Simulation summary

With DFT (r2SCAN), we obtain for O at a vacancy trap on the Al sublattice of hexagonal vanadium aluminum carbide (V2AlC) (P63/mmc, #194) (O adjacent to 2 Al and 2 V) (remark: not checked against measurements) a binding energy Eb between the vacancy and the O interstitial (zero-point vibrations omitted, positive if binding is favourable) of 0.39 eV and a ZPE-corrected binding energy of interstitial oxygen to the vacancy (positive for attraction) of 0.40 eV.